Computed values

We ran r2SCAN+D3(BJ) on TiMo3S6Te2 (P3m1) and found that its wavenumber of the lowest-lying optical phonon at the Brillouin zone centre (negative if imaginary) is 18.07 1/cm.

When NiCuAl2 (P4/mmm) (on the lattice of NiPtAl2) is calculated with BEEF-vdW, the wavenumber of the lowest-lying optical phonon at the Brillouin zone centre (negative if imaginary) is 109.4 1/cm.

When tetragonal Ru3Zr5 (P4/mmm) is calculated with r2SCAN, the wavenumber of the lowest-lying optical phonon at the Brillouin zone centre (negative if imaginary) is 62.00 1/cm.

We ran r2SCAN on tetragonal bismuth oxytelluride (Bi2O2Te) (I4/mmm) and found that its wavenumber of the lowest-lying optical phonon at the Brillouin zone centre (negative if imaginary) is 20.49 1/cm.

We ran r2SCAN on CsSrScI6 (P312) and found that its wavenumber of the lowest-lying optical phonon at the Brillouin zone centre (negative if imaginary) is 11.45 1/cm, its mean electronic dielectric constant ε∞ is 3.088, its static refractive index n(0) averaged over directions is 1.757 and its refractive index difference ne − no is -0.110.

We ran HSE06+D3(BJ) on orthorhombic LaSbS2F2 (Pmn21) and found that its wavenumber of the lowest-lying optical phonon at the Brillouin zone centre (negative if imaginary) is -73.41 1/cm.

We ran PBEsol on hexagonal AgYO2 (P63/mmc) and found that its wavenumber of the lowest-lying optical phonon at the Brillouin zone centre (negative if imaginary) is 30.24 1/cm, its mean electronic dielectric constant ε∞ is 5.112, its static refractive index n(0) averaged over directions is 2.261 and its refractive index difference ne − no is -0.085.

We ran r2SCAN on Sc2Co3Ga (R-3m) (at 10 GPa) and found that its wavenumber of the lowest-lying optical phonon at the Brillouin zone centre (negative if imaginary) is 112.4 1/cm.

We ran PET-MAD-S 1.6 (machine-learned potential) on Ti (P6/mmm) (-1.2% uniaxial strain along [1-100]) and found that its wavenumber of the lowest-lying optical phonon at the Brillouin zone centre (negative if imaginary) is 141.9 1/cm.

We ran PBEsol on tetragonal Ir7Ag (P4/mmm) and found that its wavenumber of the lowest-lying optical phonon at the Brillouin zone centre (negative if imaginary) is 53.59 1/cm.

We ran PBEsol on cubic KRbNaAs (F-43m) and found that its wavenumber of the lowest-lying optical phonon at the Brillouin zone centre (negative if imaginary) is -27.84 1/cm.

When hexagonal chromium diarsenide (CrAs2) (P63/mmc) is calculated with r2SCAN, the wavenumber of the lowest-lying optical phonon at the Brillouin zone centre (negative if imaginary) is 70.57 1/cm.

We ran GFN1-xTB (tight binding) on monoclinic In4N3As (Pm) (same cell size and shape as In4N3P) and found that its wavenumber of the lowest-lying optical phonon at the Brillouin zone centre (negative if imaginary) is 21.67 1/cm.

When tetragonal AgRh2Y3 (P4/mmm) (+1.5% (001) biaxial strain, out-of-plane dimension fixed) is calculated with r2SCAN, the wavenumber of the lowest-lying optical phonon at the Brillouin zone centre (negative if imaginary) is 51.89 1/cm.

We ran r2SCAN on CaV2O6 (C2/m) and found that its wavenumber of the lowest-lying optical phonon at the Brillouin zone centre (negative if imaginary) is 113.4 1/cm, its mean electronic dielectric constant ε∞ is 3.740 and its static refractive index n(0) averaged over directions is 1.934.

When trigonal PbCdSeTe (P3m1) is calculated with PET-OMat-S+D3(BJ) (machine-learned potential), the wavenumber of the lowest-lying optical phonon at the Brillouin zone centre (negative if imaginary) is 14.86 1/cm.